{"compound": "a-InGaZnO4 cooled at a rate of 3 × 10¹² K/s", "system": "Ga atom (bonded to 5 O; 3.72 Å from the defect) at interstitial H (charge -1; as H on metal; nearest metals Zn at 1.8 Å, In at 1.9 Å, Zn at 2.5 Å, In at 3.4 Å and Zn at 3.5 Å)", "method": "DFT-r2SCAN", "remark": "such values missed their lab check; a learned potential made the glass; usually not the lowest form at this charge; includes a lasting rearrangement of the glass", "gallium-71 quadrupolar coupling C_Q [MHz]": 24.8, "quadrupolar asymmetry parameter ηQ": 0.27}